RaMoN3 (C2/m)
functional: r2SCAN
number of electrons in occupied 4d states per Mo atom: 4.0
molybdenum 4d band centre (filled states only, valence band top at zero): -4.31 eV
number of electrons in occupied 2p states per N atom: 4.0
nitrogen 2p band centre (filled states only, valence band top at zero): -3.62 eV

KRhNp2S4 (Cmcm)
functional: HSE06
computed E_gap: 0.00 eV